| Formula | Space group | System | Theory | Remark | Result |
|---|---|---|---|---|---|
| Pt vacancy on the Pt-terminated (101) surface of I4/mmm Pt2Si | - | ideal surface with the energetically preferred termination | PBEsol + transition-state theory with r²SCAN vibrations | the same calculation in r2SCAN missed its lab check on pure metals' adatoms; this ideal face wouldn't be stable in equilibrium | log10 of the single-defect diffusivity in the [010] direction in cm² s⁻¹ at 300 °C -9.9 |
| Al2Ti | Cmmm | Ti vacancy, with the a axis shorter than b | r²SCAN + transition-state theory with r²SCAN vibrations | this method missed its lab check on diffusion in compounds; uses lower magnetic states in which it wasn't relaxed | log10(D_defect,a / cm² s⁻¹) at 300 °C -22.3 |
| Si2Ta | P6222 | V_Si | RPBE + transition-state theory with r²SCAN vibrations | the same calculation in r2SCAN missed its lab check on diffusion in compounds | log10 D_defect (cm²/s) at 300 °C, in-plane (⊥ c) -6.7 |
| Al vacancy on Al-terminated D513 Ni2Al3(10-10) | - | ideal surface with the energetically preferred termination | PBEsol + transition-state theory with r²SCAN vibrations | the same calculation in r2SCAN missed its lab check on pure metals' adatoms | log10 of the single-defect diffusivity in the [010] direction in cm² s⁻¹ at 300 °C -14.7; log10 of the surface mass-transport diffusivity δD (cm³/s) at 100 °C along [010], stoichiometric crystal -41.3; log10 of the surface mass-transport diffusivity δD (cm³/s) at 300 °C along [010], stoichiometric crystal -30.0; log10 of the surface mass-transport diffusivity δD (cm³/s) at 400 °C along [010], stoichiometric crystal -26.8 |
| Si2Ti | Fddd | V_Ti, a < b < c | PBEsol + transition-state theory with r²SCAN vibrations | the same calculation in r2SCAN missed its lab check on diffusion in compounds | log₁₀ of the defect's own diffusivity parallel to c (cm²/s, not multiplied by defect concentration) at 300 °C -33.9 |
| the Si adatom on Rh/Si-terminated MnP-type RhSi(010) | - | ideal cut | r²SCAN + transition-state theory with r²SCAN vibrations | this method missed its lab check on pure metals' adatoms | log10 of the single-defect diffusivity in the [100] direction in cm² s⁻¹ at 300 °C -11.8; log10 of the surface mass-transport diffusivity δD (cm³/s) at 100 °C along [100], stoichiometric crystal -28.9; log10 of the surface mass-transport diffusivity δD (cm³/s) at 300 °C along [100], stoichiometric crystal -22.4; log10 of the surface mass-transport diffusivity δD (cm³/s) at 400 °C along [100], stoichiometric crystal -20.6 |
| the Al vacancy on Al/Au-terminated P21/m AuAl(10-1) | - | ideal cut, lowest-energy termination, cell with β = 92° | r²SCAN + transition-state theory with r²SCAN vibrations | this method missed its lab check on pure metals' adatoms; a lower path may exist; a lower form of the defect may exist; may depend on the cell's size; this ideal face wouldn't be stable in equilibrium | log10 of the defect diffusivity perpendicular to [010] in cm²/s at 300 °C -11.6; log10 [δ_sD_s (cm³/s)] across [010], 100 °C, stoichiometric compound -34.0; log10 [δ_sD_s (cm³/s)] across [010], 300 °C, stoichiometric compound -25.4; log10 [δ_sD_s (cm³/s)] across [010], 400 °C, stoichiometric compound -23.0 |
| SiY | Cmcm | V_Y | RPBE + transition-state theory with r²SCAN vibrations | the same calculation in r2SCAN missed its lab check on diffusion in compounds; a lower path may exist | log10(D_defect,b / cm² s⁻¹) at 300 °C -22.1 |